Calculated properties

r²SCAN run on EuCuBeSi2 (I-4m2) finished: shear modulus = 71.8 GPa, Young's modulus = 173 GPa
r2SCAN+rVV10 run on WOCl₂ (C2/m) finished: shear modulus = 41 GPa, Young's modulus = 99 GPa